Computed values

CdSe in P63mc; DFT (r2SCAN); theoretical band gap 1.05 eV; vs expt.: CdSe (hexagonal, P63mc): band gap 1.74 eV
Ca5Pd6Ge6 in Im-3m; DFT (r2SCAN); phonon-limited resistivity at 300 K along the best direction in r2SCAN, with any correction for spin-orbit coupling 19.11 μΩ cm